{"formula": "SiHCl2* → SiHCl* + Cl* on Ru(0001)", "xc": "harmonic transition-state theory on rev-vdW-DF2", "remark": "this method missed its lab check on barriers; the barrier may be far too high, as the path may not begin at the reactant's lowest pose", "log10 of the forward rate constant in s⁻¹ (200 °C)": 6.0, "log10 of the forward rate constant in s⁻¹ (300 °C)": 7.1, "log10 of the forward rate constant in s⁻¹ (400 °C)": 7.9, "log10 of the backward rate constant in s⁻¹ (300 °C, per site at unit coverages)": 1.7}